When trigonal As3 B3 Ga1 Sb1 in P3m1 is calculated with HSE, the ΔE$_f$ is 0.08 eV per atom.
When tetragonal Ag1 Mg1 Y2 in P4/mmm is calculated with MACE-MPA-0 (machine-learned potential), the ΔE$_f$ is -0.22 eV per atom.